Calculations on Au incorporated on the Ga sublattice in chalcopyrite copper gallium sulfide (space group I-42d, tetragonal) (1/8 substitution) with mBEEF (remark: doubtful: the moment doesn't fit the electron count, so bands are partly filled on this k-mesh) yield a net spin moment of the cell of 0.593 μB and a largest spin moment on one atom of 0.051 μB.
With HSE06, we obtain for monoclinic Rb2KNaCu2As2 (space group Pm, monoclinic) (remark: doubtful: it includes the strain energy of another functional's geometry) an energy of mixing from RbKCuAs and RbNaCuAs in the Ama2 structure of -3.819 meV/atom.
With MS-B86bl, we obtain for rhombohedral Rb4PtAs2 (space group R-3m, rhombohedral) (remark: doubtful: it includes the strain energy of another functional's geometry) a formation energy of -0.34 eV/atom.
Calculations on a (101) film of Nb5Al3 (about 11 Å thick) with LDA yield a density of states within about 0.2 eV of the Fermi level of 0.899 states/eV per atom.
With HSEsol, we obtain for rhombohedral Sr4N2BrI (space group R-3m, rhombohedral) a calculated widest gap near the Fermi level of 2.828 eV and a calculated gap between filled and empty levels of 2.828 eV.
With HSE03, we obtain for monoclinic Rb5H3Cl2 (space group C2/m, monoclinic) a calculated smallest direct gap of 4.110 eV.
With vdW-DF3-opt2, we obtain for the (110) face of orthorhombic LaNiAu2 (space group Cmcm, orthorhombic) (11.5 Å thin film) a work function of 4.64 eV.
Calculations on a two-dimensional (2D) nanosheet of rhombohedral HfTiSnS6 (space group R3, rhombohedral) (1-layer) with r²SCAN+D3(BJ) (remark: doubtful) yield an electron affinity of 5.91 eV.
With r2SCAN, we obtain for tetragonal Sc5Sb4S (space group I4/mmm, tetragonal) a lattice constant a of 4.087 Å, a lattice constant c of 28.70 Å, a density of 5.153 g/cm³, a mean distance to the nearest neighbour of 2.791 Å and a shortest distance between two atoms of 2.615 Å.
With PBEsol, we obtain for the (010) face of monoclinic Ca2CuGe2 (space group C2/m, monoclinic) (4.3 Å thin film) a surface energy of 1.08 J/m2.
With rVV10, we obtain for monoclinic CaSb2F12 (space group C2, monoclinic) a shear modulus (Hill average) of 8.88 GPa, a Young's modulus (Hill average) of 22.71 GPa and a Poisson's ratio (Hill average) of 0.279.
Calculations on a neutral Zn-site vacancy (next to 4 Te) in monoclinic MgZn3SeTe3 (space group Cm, monoclinic) (32-atom cell, chemical potentials of the pure elements) with PET-OMat-S+D3(BJ) (machine-learned potential) yield a formation energy of 1.99 eV.
With PBEsol, we obtain for Nb3WNi4Ge4 (space group Pm) a density of states within about 0.4 eV of the Fermi level of 0.572 states/eV per atom and an energy of mixing from NbNiGe and WNiGe in the Pnma structure of -5.875 meV/atom.
Calculations on S incorporated on the Cl sublattice in orthorhombic K4H3Cl (space group Cmmm, orthorhombic) (1/8 substitution) with r2SCAN yield a net spin moment of the cell of 1 μB and a largest spin moment on one atom of 0.718 μB.
With HSE06+D3, we obtain for Al2Te2ClI (space group P1) a volume of 36.5 Å³/atom.
Calculations on Sc6TeSSe (space group Cm) with PET-MAD-S 1.6 (machine-learned potential) yield a formation energy of -1.11 eV/atom.
Calculations on rhombohedral La2Ru3Ni (space group R-3m, rhombohedral) with r2SCAN yield a density of states within about 0.4 eV of the Fermi level of 0.849 states/eV per atom.
With PET-OMat-S (machine-learned potential), we obtain for the (010) face of orthorhombic Sr3Ga4 (space group Immm, orthorhombic) (11.8 Å thin film) a surface energy of 0.56 J/m2.
Calculations on Sb incorporated on the Cd sublattice in tetragonal Mg2CdZnTe4 (space group I-42m, tetragonal) (1/4 substitution) with optB86b-vdW (remark: doubtful) yield a net spin moment of the cell of 0.241 μB and a largest spin moment on one atom of 0.058 μB.
With PBEsol, we obtain for a neutral Y-site vacancy (next to 4 Se and 2 Te) in tetragonal Y2TeSe (space group P4mm, tetragonal) (32 atoms per supercell) a density of states within about 0.4 eV of the Fermi level of 0.495 states/eV per atom.
Calculations on the (11-20) face of hematite (ferric oxide) (9.4 Å thin film) with r2SCAN yield a surface energy of 1.77 J/m2. Experimentally, Fe2O3 (R-3c) has a mean surface energy of 1.357 J/m².
Calculations on CsRb3Hg4 (space group P1) with PET-MAD-S 1.6 (machine-learned potential) yield a formation energy of -0.23 eV/atom.
Calculations on trigonal Ba3Ta2TiO9 (space group P-3m1, trigonal) with HSE06 yield a calculated band gap of 0.00 eV.
Calculations on the (100) face of tetragonal YTi2Ir2 (space group I4/mmm, tetragonal) (4.2 Å thin film) with LDA yield a density of states within about 0.2 eV of the Fermi level of 1.172 states/eV per atom.